Computed values

## IrRh$_6$Co$_7$ (P3m1)
DFT-LDA results
average DOS within approximately ±0.4 eV of the Fermi level: 1.345 states/eV per atom
near-E$_F$ spin polarization: -1.68 %
largest local spin magnetic moment μ$_{spin}$: 1.643 μB